{"formula": "ThTe3 (thorium tritelluride)", "sg": "P21/m, monoclinic", "xc": "r²SCAN+rVV10 with independent particles and G0W0's gap, at 1064 nm", "birefringence at 1064 nm (if below the direct band gap)": 1.109, "sub-direct-gap refractive index n(1064 nm)": 3.27}
{"formula": "Li4Pd2HF", "sg": "P3m1", "xc": "DFT (r2SCAN)", "magnetic moment [μ_B/atom]": 0.00}
{"formula": "ordered Hg0.5Cd0.5I2", "sg": "P-4m2, tetragonal", "xc": "vdW-DF-cx", "mean atomic volume [Å^3/atom]": 40.0}
{"formula": "Cu2ZnS3", "sg": "P63/mmc, hexagonal", "xc": "DFT (r2SCAN)", "ω_max(Γ) without LO-TO splitting [cm-1]": 374}
{"formula": "IrBe3", "sg": "Pm-3n, cubic", "xc": "DFT (r2SCAN)", "magnetic moment [μ_B/atom]": 0.00}
{"formula": "LuPt2", "sg": "Imma", "xc": "r²SCAN, from the optical spectrum", "conduction-electron plasma energy [eV]": 4.45}
{"formula": "WOBr4 (tungsten oxytetrabromide)", "sg": "I4, tetragonal", "xc": "GW (G0W0 from r²SCAN)", "calculated band gap Eg [eV]": 2.31}
{"formula": "LiBeBr3", "sg": "P42/mnm, tetragonal", "xc": "r²SCAN+rVV10", "static dielectric constant": 4.4}
{"formula": "SrPdH", "sg": "P4/mmm, tetragonal", "xc": "DFT (r2SCAN)", "ΔEf [eV atom⁻¹]": -0.57}
{"formula": "BiSn2Te2", "sg": "R3m, rhombohedral", "case": "compare: mixture", "xc": "LDA against the same mixture", "LDA energy relative to the mixture of competing phases [meV/atom]": 123}
{"formula": "BaCrTe2", "sg": "Pmmn", "xc": "r²SCAN+rVV10", "magnetic moment [μ_B/atom]": 1.00}
{"formula": "LaMg2As2", "sg": "P-3m1, trigonal", "xc": "DFT (r2SCAN)", "ΔEf [eV atom⁻¹]": -1.12}